TaTi2Mo9 (Immm) was studied in DFT (r2SCAN), where its average distance from Ta to its 14 nearest neighbors equals 2.926 Å.